DFT results

With rev-vdW-DF2, we obtain for W2N3Br3 in Pm a calculated Eg of 0.00 eV.
With hybrid DFT (HSE06), we obtain for ScNi3Ga2 in P63/mmc (-3% uniaxial strain along [0001]) a volume of 13.3 Å³ per atom.
With PET-OMat-S (machine-learned potential), we obtain for Zn2Ge2PAs3 in Amm2 a bulk modulus B of 58 GPa.
With hybrid DFT (HSE06), we obtain for Y2MnS4 in Fd-3m (uniaxial [001] strain of +1%) a calculated Eg of 1.94 eV.
With DFT-PBEsol, we obtain for GeC2N4 in Pn-3m (remark: doubtful: two programs disagree under PBEsol) an E_form of 0.26 eV/atom.
With DFT-PBEsol, we obtain for GeC in P3m1 (remark: without LO-TO splitting) an ω_max(Γ) of 783 1/cm.
With rVV10, we obtain for La2Ni4Al3Si in P-4m2 (remark: doubtful: it includes the strain energy of another functional's geometry) an E_form of -0.56 eV/atom.
With DFT (r2SCAN), we obtain for LaSc5SiSe3S2 in Cm a density ρ of 4.551 g/cm^3, an average nearest-neighbour interatomic distance of 2.654 Å, a cell length a of 6.732 Å, a cell length b of 11.67 Å, a c of 6.830 Å and a β angle of the conventional unit cell of 109.6 °.
Calculations on CrRhPtPd in P4mm (biaxially strained by -3% in the (100) plane) with DFT (r2SCAN) yield a near-Fermi-level density of states (DOS, window half-width ≈ 0.4 eV) of 0.818 states/eV per atom, a maximum spin magnetic moment on a single atom of 2.656 Bohr magnetons, an energy relative to the unstrained structure of 37.30 meV atom⁻¹ and a mean in-plane stress (negative in compression) of -14.41 GPa.
Calculations on Sn2Ge2Si3 in R3m (biaxially strained by -1.6% in the (0001) plane) with DFT (r2SCAN) yield an energy relative to the unstrained structure of 6.877 meV atom⁻¹ and a mean in-plane stress (negative in compression) of -2.739 GPa.
Calculations on TiP-type HfAs in P6_3/mmc (+3% biaxial strain in (0001), no Poisson relaxation) with DFT (r2SCAN) yield a near-Fermi-level density of states (DOS, window half-width ≈ 0.2 eV) of 0.328 states/eV per atom, an energy relative to the unstrained structure of 30.17 meV atom⁻¹ and a mean in-plane stress (negative in compression) of 7.677 GPa.
Calculations on MnCoAl in I4mm with PBEsol+DMFT yield a highest long-lived on-site d-electron moment in the paramagnetic (PM) phase of 2.315 Bohr magnetons and a largest unscreened (instantaneous) d-shell local moment of 2.846 Bohr magnetons.